Computed values

DFT-PBEsol run on Cr2IrAu5 in I4/mmm finished: near-Fermi-level density of states (DOS, window half-width ≈ 0.4 eV) = 0.652 states/eV per atom, spin polarization around the Fermi energy = 67.57 %, Hill shear modulus = 55.20 GPa, Young's modulus E in the Hill approximation = 150.7 GPa, largest normal-mode wavenumber at the simulation cell's Brillouin-zone center = 208.7 cm⁻¹, largest on-site spin moment = 3.541 Bohr magnetons